Calculated properties

glassy (Ta₂O₅)₀.₁₈₃(HfO₂)₀.₃₃₁(TiO₂)₀.₂₄₉(GeO₂)₀.₂₃₇
functional: r2SCAN+rVV10
remark: a learned potential made the glass
vibrational specific heat (harmonic, T = 100 K): 0.145 J/(g K)
vibrational specific heat (harmonic, T = 150 K): 0.216 J/(g K)
vibrational specific heat (harmonic, T = 200 K): 0.272 J/(g K)
vibrational specific heat (harmonic, T = 250 K): 0.315 J/(g K)
vibrational specific heat (harmonic, T = 300 K): 0.348 J/(g K)
vibrational specific heat (harmonic, T = 400 K): 0.391 J/(g K)

glassy (Ta₂O₅)₀.₅₉(Al₂O₃)₀.₄₁
functional: r2SCAN+rVV10
remark: a learned potential made the glass
vibrational specific heat (harmonic, T = 500 K): 0.439 J/(g K)
vibrational specific heat (harmonic, T = 600 K): 0.458 J/(g K)